DFT results

We ran r2SCAN+rVV10 on polar orthorhombic ZrO2 (space group 29) with cation-site Er at 6.25% and compensating O vacancies on 1.56% of the O sublattice ((001) film at -2% biaxial strain, one quasi-random Zr30Er2O63 cell, single domain, axis 1 the long one and 3 along the polarization as counted from fluorite) (remark: not checked against measurements; functionals disagree widely) and found that its piezoelectric modulus e33 is -0.92 C/m2.